Al3V (I4/mmm), off-center Cl on V's site, D022 structure by RPBE + defect scattering theory (remark: not checked against measurements; only the initial slope, as a whole at.% may add far less) → residual resistivity in the dilute limit (averaged over directions) 142 μΩ cm per at.%
cubic AlRu (Pm-3m), point defect Pt_Ru by RPBE + defect scattering theory (remark: not checked against measurements) → residual resistivity in the dilute limit 1.39 μΩ cm per at.%
Ag (Fm-3m), Pd on Ag's site by LAK + defect scattering theory → residual resistivity in the dilute limit 0.357 μΩ cm per at.%
CuAl2 (I4/mcm), off-center Cl on Cu's site by LAK + defect scattering theory (remark: not checked against measurements) → residual resistivity in the dilute limit (averaged over directions) 13.9 μΩ cm per at.%